Computed values

When a free-standing (101) film of 6 cation layers cut from tetragonal (P42/nmc) HfO2 (indexed on a 3.6 × 3.6 × 5.2 Å cell, bare, doped with 1 Si for Hf per 45 Å² cell, dopants in the second cation layer) is calculated with one-shot HSE06 on r2SCAN+rVV10 orbitals and geometries (remark: the same calculation in r2SCAN+rVV10 missed its lab check), the ΔE$_{seg}$ of Si from the film centre (favourable if < 0) is -0.247 eV per Si.